{"compound": "In2N", "space_group": "#156", "method": "r2SCAN+rVV10", "spectral width of the hyperbolic region [eV]": 0.12, "CIELAB chroma C*_ab": 7, "L* value": 87, "a* (+ red, − green)": -3, "b* color value (+ yellow, − blue)": 7, "lowest principal plasma energy [eV]": 1.27}
{"compound": "Mg2PdIn2", "space_group": "P4/mmm", "method": "r2SCAN+rVV10", "spectral width of the hyperbolic region [eV]": 0.00, "CIELAB chroma C*_ab": 4, "L* value": 93, "a* (+ red, − green)": -1, "b* color value (+ yellow, − blue)": 4, "lowest principal plasma energy [eV]": 5.71}
{"compound": "Ba2Hg", "space_group": "#139", "method": "r2SCAN+rVV10", "spectral width of the hyperbolic region [eV]": 0.00, "CIELAB chroma C*_ab": 6, "L* value": 79, "a* (+ red, − green)": 3, "b* color value (+ yellow, − blue)": 5, "lowest principal plasma energy [eV]": 3.26}
{"compound": "BaGePd", "space_group": "#198", "method": "r²SCAN", "spectral width of the hyperbolic region [eV]": 0.00, "CIELAB chroma C*_ab": 4, "L* value": 76, "a* (+ red, − green)": -4, "b* color value (+ yellow, − blue)": 2, "lowest principal plasma energy [eV]": 2.14}